Relaxed structures from a DFT study of N on O's site next to Sr on Hf's site in HfZrO4 (Pc); polar orthorhombic phase, Hf and Zr in alternate (001) planes, on the O site with 2 Hf and 1 Zr at a mean 2.11 Å

They can include metastable forms, forms that only their symmetry keeps from distorting, and reference structures, such as a clean host or a free molecule. Many lattices were held, and may come from another functional. Learned potentials proposed many of the starting structures, and made any amorphous part.

A supercell with the defect (23 Hf, 1 N, 95 O, 1 Sr and 24 Zr atoms, net moment 1 μB), relaxed in HSE06:
144
Lattice="-5.2731 -10.1022 5.0861 -5.25 5.0511 -10.1482 5.2808 -5.0511 -10.1641" pbc="T T T"
Zr -0.02 -1.129 -17.987
O -1.516 -4.982 -16.597
O -1.31 -0.042 -16.489
N -1.099 -1.347 -16.097
Hf -2.451 -6.235 -15.231
Sr 0.029 -3.651 -15.24
Hf -2.873 -1.393 -14.853
O -3.895 -5.226 -13.968
O -1.286 0.177 -13.963
O -1.34 -4.974 -13.876
O -3.954 -0.055 -13.851
O -4.344 -2.656 -13.658
O -4.55 -7.925 -13.45
O -1.915 -7.286 -13.438
O -1.805 -2.298 -13.402
O 0.79 -2.79 -13.117
Zr -2.762 -8.91 -12.68
Zr -5.424 -6.271 -12.682
Zr -0.138 -6.217 -12.704
Zr -2.774 -3.976 -12.66
Zr 2.465 -3.865 -12.672
Zr -2.768 1.248 -12.656
Zr -0.151 -1.14 -12.627
O -4.053 -10.239 -11.447
O -1.387 -9.909 -11.425
O -4.039 -5.248 -11.404
O 1.225 -5.245 -11.365
O -1.388 -4.858 -11.366
O 3.868 -4.863 -11.416
O -4.033 -0.186 -11.396
O -1.413 0.199 -11.385
O -6.02 -7.359 -10.909
O -0.717 -7.249 -10.874
O -3.352 -2.855 -10.904
O -5.976 -2.227 -10.919
O -3.342 2.214 -10.874
O -3.347 -7.897 -10.844
O -0.7 -2.158 -10.791
O 1.968 -2.902 -10.733
Hf -2.412 -11.268 -10.167
Hf 0.193 -8.922 -10.175
Hf 2.819 -6.223 -10.154
Hf -5.075 1.167 -10.158
Hf -5.04 -8.927 -10.082
Hf -2.417 -6.236 -10.116
Hf -5.062 -3.866 -10.121
Hf 0.191 -3.865 -10.141
Hf -2.459 -1.176 -10.133
O -3.834 -10.289 -8.888
O -1.186 -9.89 -8.886
O -3.809 -5.225 -8.88
O -6.437 -4.888 -8.898
O -1.174 -4.87 -8.864
O 4.072 -4.823 -8.917
O -3.832 -0.164 -8.912
O -6.451 0.167 -8.92
O -1.187 0.178 -8.883
O 1.448 -5.244 -8.841
O -1.907 -12.287 -8.382
O 0.712 -7.919 -8.373
O 3.4 -7.245 -8.378
O -7.167 -2.21 -8.395
O -4.55 2.162 -8.37
O -4.548 -7.929 -8.335
O -7.173 -7.206 -8.343
O -1.924 -7.222 -8.326
O -4.548 -2.869 -8.341
O 0.706 -2.898 -8.288
O -1.929 -2.173 -8.333
Zr 2.473 -8.949 -7.697
Zr -0.165 -11.303 -7.645
Zr -2.766 -8.922 -7.598
Zr -5.392 -6.212 -7.605
Zr -0.137 -6.235 -7.594
Zr -8.034 -3.862 -7.619
Zr -2.777 -3.851 -7.578
Zr 2.409 -3.838 -7.605
Zr -5.396 -1.157 -7.571
Zr -0.169 -1.161 -7.601
Zr -2.775 1.175 -7.601
O 1.173 -10.309 -6.364
O -3.922 -0.274 -6.399
O -4.029 -10.273 -6.306
O -1.422 -9.926 -6.333
O -9.297 -5.224 -6.347
O -4.033 -5.236 -6.328
O 1.198 -5.241 -6.26
O -6.649 -4.864 -6.345
O -1.41 -4.873 -6.321
O -1.361 0.226 -6.329
O -3.27 2.345 -5.963
O 1.956 -8.003 -5.869
O -0.729 -12.286 -5.808
O -3.343 -7.907 -5.791
O -5.969 -7.256 -5.824
O -0.701 -7.265 -5.812
O -8.618 -2.858 -5.814
O 1.91 -2.878 -5.796
O -5.981 -2.199 -5.778
O -0.741 -2.167 -5.806
O -3.334 -2.884 -5.747
Hf 0.187 -13.948 -5.126
Hf -2.461 -11.288 -5.054
Hf 0.157 -8.985 -5.127
Hf -7.667 -6.226 -5.087
Hf -2.45 -6.229 -5.072
Hf -5.077 -3.865 -5.058
Hf 0.131 -3.819 -5.061
Hf -2.496 -1.122 -5.066
Hf -5.08 -8.918 -5.046
O -9.059 -5.208 -3.858
O -3.835 -10.294 -3.795
O -1.195 -9.91 -3.802
O -3.833 -5.253 -3.811
O -6.453 -4.881 -3.814
O -1.24 -4.856 -3.811
O -1.201 0.19 -3.821
O -3.818 -0.215 -3.726
O -4.533 -7.929 -3.266
O -1.882 -7.257 -3.287
O -7.15 -7.245 -3.325
O 0.712 -2.796 -3.293
O -1.924 -2.182 -3.258
O -1.95 -12.268 -3.237
O -4.575 -2.887 -3.247
Zr -2.783 -8.934 -2.519
Zr -5.412 -6.238 -2.536
Zr -0.211 -6.194 -2.511
Zr -2.806 -3.849 -2.543
Zr -0.173 -1.154 -2.535
O -4.032 -10.299 -1.252
O -4.036 -5.227 -1.267
O -1.412 -4.869 -1.269
O -1.404 -9.958 -1.249
O -3.342 -7.92 -0.731
O -5.931 -7.21 -0.699
O -3.347 -2.859 -0.704
O -0.712 -2.172 -0.698
Hf -2.464 -11.281 0.009
Hf -5.087 -8.923 0.008
Hf -2.455 -6.243 -0.001
O -3.823 -10.261 1.25
O -3.85 -5.26 1.237
O -4.563 -7.93 1.812
